Q: What does DFT-r2SCAN give for P diffusion along the coincidence interface of Rh(111) with N-terminated WC-type TaN(0001) (commensurate 16:13 interface supercell, rotated 13.9°, TaN strained 1.5%/1.5%) (remark: this method missed its lab check; an idealized interface)?
A: The relative stability of substitutional P (energy above the lowest-energy P state there) is 0.00 eV and the relative energy of the substitutional P–vacancy pair on Rh sites, referenced to the most stable P state there is 0.03 eV.

Task: estimate the r²SCAN ΔSCF on r²SCAN+rVV10 geometries result for a Hf atom (in a molecule with no bond to the surface; bonded to 4 I) of intact adsorbed HfI4 on Ru(0001), with a full layer of H in fcc hollows (coverage 0.99 per nm²) (remark: its lab check passed, but had no case like this; its calibration, in a metal, may not carry over; a charge-transfer final state, so the main line may lie higher; less sure for a transition metal in a compound).
Answer: BE(Hf 4f7/2) relative to the Fermi edge with single-line experimental calibration 16.58 eV

Q: What does binary-encounter-Bethe (BEB) theory on G0W0 levels//ωB97X-D3(BJ) give for gaseous Sn(OH)(iPr-amd) (name: (N,N'-diisopropylacetamidinato)(hydroxo)tin) (remark: this method missed its lab check)?
A: The peak value of the total electron ionisation cross-section Q_ion is 33.3 Å².

Task: estimate the r²SCAN molecular dynamics result for the recoil ejection of Cl from the surface of reconstructed amorphous SiO2 with free OH, plus 0.7 HCl per nm² (1.45 nm² slab at 0 K, Cl launched at 6.906 eV along the outward normal from 0.33 Å below the top atom, 1 bond to substrate Si, single run) (remark: a learned potential made the glass).
Answer: Cl kinetic energy perpendicular to the surface at 8.74 fs 6.09 eV, Cl kinetic energy perpendicular to the surface at 17.74 fs 4.70 eV, Cl kinetic energy perpendicular to the surface at 29.74 fs 3.13 eV, Cl kinetic energy perpendicular to the surface at 41.74 fs 2.02 eV, Cl kinetic energy perpendicular to the surface at 59.74 fs 1.25 eV and Cl kinetic energy perpendicular to the surface at 80.74 fs 0.87 eV

Q: What does DD-r²SCAN give for Mn on Ga's site next to interstitial Li in wurtzite GaN (space group P63mc) (in its lowest form at each charge) (remark: not checked against measurements)?
A: The relaxation volume in charge state 0 is 8.3 Å³, the formation energy sensitivity to equibiaxial tensile strain in the (001) plane for the defect with charge 0, ∂E_form/∂ε is -181 meV/%, the strain sensitivity of the defect formation energy under [100] uniaxial tensile stress, signed minimum over orientations (q = 0) is -66 meV/% and the strain derivative of the defect formation energy for uniaxial stress along [100] (tensile strain positive), charge state 0, maximum over defect orientations is -52 meV/%.

Task: estimate the r²SCAN with HSE06 band edges + a polaron self-interaction correction result for a substitutional Be impurity at the Zr site (BeZr) in ordered Hf0.5Zr0.5O2 (space group Cmmm, No. 65) (under the most favourable growth conditions for the dopant, Δμ_Be = -4.85 eV and Δμ_Zr = -9.04 eV relative to the elemental phases) (remark: the host itself is unstable; the chemical potentials are unsure; not checked against measurements).
Answer: ΔE_f(q = -1) with the Fermi energy at the VBM 5.73 eV

Q: What does RPBE//rev-vdW-DF2 give for N2H4 on Cp-precovered Ir(111) (1.9 Cp/nm²) (surface cell area 1.61 nm²) (remark: the same calculation in rev-vdW-DF2 missed its lab check on clean surfaces; the layer has a lower arrangement that the search missed)?
A: The energy of adsorption (negative = exothermic) is -0.50 eV.

Task: estimate the ωB97M-V/C-PCM//B3LYP-D4 result for the transformation of Ti(OH)3(OTiF2(OH)) into TiF3(OH) and Ti(OH)4 by reaction with HF under aqueous conditions (1 M undissociated species in pure water, implicit solvent only) (remark: checked against only a few measurements).
Answer: Gibbs free energy change for the reaction at 25 °C -19.6 kJ/mol

Task: estimate the collision-limit rate theory on r²SCAN-D4//ωB97X-D3(BJ) result for the gas-phase ligand exchange via proton transfer HfF4 + (CH3)2NNH2 → Hf(CH3N(CH3)NH)F3 + HF (remark: the same calculation in ωB97M-V missed its lab check on rates; no saddle was found, and the real rate may be far lower).
Answer: decadic logarithm of an upper limit on the reaction rate constant in cm³ per molecule per second at 100 °C in the high-pressure limit -18.4, decadic logarithm of an upper limit on the reaction rate constant in cm³ per molecule per second at 200 °C in the high-pressure limit -16.7, decadic logarithm of an upper limit on the reaction rate constant in cm³ per molecule per second at 300 °C in the high-pressure limit -15.6 and decadic logarithm of an upper limit on the reaction rate constant in cm³ per molecule per second at 400 °C in the high-pressure limit -14.7

Q: What does DFT-r2SCAN give for C trapped at a vacancy of Ti in TiAlN2 (space group I41/amd) (C next to 1 N, one Al atom moved from its own site to a site of Ti, host N displaced off the lattice sites)?
A: The C LVM energy (lowest of 3 modes, fixed host) is 80 meV, the C vibrational energy ħω (middle of three modes, frozen host lattice) is 94 meV and the vibrational quantum hν of C in a rigid host (stiffest of three modes) is 131 meV.

Q: What does HSE06 ΔSCF on r²SCAN+rVV10 geometries give for a surface O atom (bonded to H and 2 Zn; donating an H bond to O; 0.2 Å above the adsorbate-free surface's top heavy atom) beside the adsorbed product of the step OH* + HCOOH → O2CH* + H2O on hydroxylated wurtzite ZnO(0001) surface with 5.6 OH per nm² in bridge sites (0.92 nm⁻² coverage) (remark: the slab has an unscreened polarization field; the slab's own field lowers the top's lines by roughly 0.2 eV against the substrate's; the product may have lower forms)?
A: The E_B(O 1s) (adsorbate-free surface E_vac = 0, calibrated to one experimental line) is 533.82 eV and the O 1s core-level shift with respect to the substrate line is 0.71 eV.

Task: estimate the rev-vdW-DF2//r²SCAN+rVV10 result for the reaction F(g) → F(surface) on clean ZrN(100) surface after uptake of 2.4 F atoms/nm² (0.84 nm² surface cell) (remark: not checked against measurements).
Answer: avg. reaction energy, zero to current coverage -6.07 eV